the reaction WOF4(g) + 2 HCHO(g) → W(s) + CO2(g) + CO(g) + 4 HF(g)
functional: r²SCAN+rVV10//rev-vdW-DF2
remark: this method missed its lab check, putting depositions too far uphill
reaction energy (electronic): 2.26 eV
reaction free energy ΔG(T = 200 °C, p$_i$ = 1 bar for each gas): 0.39 eV
reaction free energy ΔG(T = 300 °C, p$_i$ = 1 bar for each gas): 0.00 eV
reaction free energy ΔG(T = 400 °C, p$_i$ = 1 bar for each gas): -0.38 eV

amorphous In-Ga-Zn oxide (In:Ga:Zn = 1:4:1), Ga atom (bonded to 4 O; 3.98 Å from the defect) at interstitial H (charge +1; as a hydroxyl; nearest metals Zn at 2.4 Å, Ga at 2.6 Å, In at 2.7 Å, Ga at 2.9 Å and Ga at 3.3 Å)
functional: DFT (r2SCAN)
remark: not checked against measurements; a learned potential made the glass; without the cell's charged background, about 0.2 eV higher per unit of positive charge; with the core hole its sign may differ
initial-state Ga 1s core-level shift (CLS) from the mean Ga binding energy in the defect-free film: 0.07 eV
Ga 1s BE shift (initial state only, same atom, defective minus pristine): 0.11 eV

Si/Ti co-substituted Pca2₁ ZrO$_2$ (Si on 3.12% of cation sites, Ti on 3.12% of cation sites), stress-free, one quasi-random Zr30SiTiO64 cell
functional: DFT (LDA)
remark: not checked against measurements; the polar phase is strongly distorted
unit-cell dimension a: 5.204 Å
unit-cell dimension along the b axis: 5.016 Å
c: 5.026 Å

Si-rich hydrogenated amorphous silicon nitride (a-SiN:H, 13 at.% H, Si$_{52}$N$_{56}$H$_{16}$ supercell), reaction Si-Si + NH3 → Si-NH2 + H-Si of one molecule with one Si-Si bond, at one 2.36 Å bond picked as typical, with the attacked Si bonded to 1 H, 2 N and 1 Si, and the leaving Si to 3 N and 1 Si at angles of 104°, 107° and 116° to the bond
functional: r²SCAN+rVV10
remark: this method missed its lab check on reaction energies; the glass is a bond-switching model
Gibbs energy of reaction Δ$_r$G (25 °C, all partial pressures 1 bar): 1.02 eV
Gibbs energy of reaction Δ$_r$G (400 °C, all partial pressures 1 bar): 1.66 eV
Gibbs energy of reaction Δ$_r$G (900 °C, all partial pressures 1 bar): 2.47 eV